Task: estimate the PBEsol result for a neutral H interstitial in ScCu2O4 (space group I41/a) (28-atom cell).
Answer: electronic density of states near the Fermi level (within about 0.4 eV) 0.376 states/eV per atom, spin polarisation of the electronic states near the Fermi level 23.56 %, total spin magnetic moment of the cell 4.252 μB and maximum atom-resolved spin moment 0.471 μB

Task: estimate the AM05 result for Al2Cr (space group Cmcm).
Answer: electronic density of states near the Fermi level (within about 0.4 eV) 0.508 states/eV per atom and maximum atom-resolved spin moment 1.941 μB

Task: estimate the r2SCAN result for Bi replacing Si (Bi_Si) in Ti2CSi MAX phase (1/8 substitution).
Answer: electronic density of states near the Fermi level (within about 0.4 eV) 0.390 states/eV per atom

Q: What does PBEsol give for Sc10BC (space group C2/m)?
A: The electronic density of states near the Fermi level (within about 0.4 eV) is 1.430 states/eV per atom.

Task: estimate the HSE12 result for SnPt3La2 (space group P6_3/mmc).
Answer: electronic density of states near the Fermi level (within about 0.4 eV) 0.478 states/eV per atom

Q: What does r2SCAN+rVV10 give for a neutral Ni vacancy (site 1 of 2) in D022 MoNi3 (space group I4/mmm) (36-atom cell)?
A: The electronic density of states near the Fermi level (within about 0.4 eV) is 0.771 states/eV per atom.

Task: estimate the HSE06 result for Ga replacing Hg (Ga_Hg) in HgGeTe (space group P3m1) (doped with 16.7% gallium).
Answer: electronic density of states near the Fermi level (within about 0.4 eV) 0.276 states/eV per atom

Task: estimate the HSE06 result for Ru replacing Pt (Ru_Pt) in L12-ordered PtFe3 (1/8 substitution) (remark: doubtful: the cells may be in different spin or electronic states, so their differences needn't come from the stated change).
Answer: electronic density of states near the Fermi level (within about 0.4 eV) 0.392 states/eV per atom, spin polarisation of the electronic states near the Fermi level -58.83 %, total spin magnetic moment of the cell 78.75 μB and maximum atom-resolved spin moment 3.305 μB